Calculated properties

Q: What does RPBE give for the (110) surface of BaSrSb [I4/mmm]?
A: The RPBE molecular adsorption energy of NH3 is -0.67 eV.

Task: estimate the RPBE result for the (100) surface of TbTe [Fm-3m].
Answer: RPBE molecular adsorption energy of NH3 -0.58 eV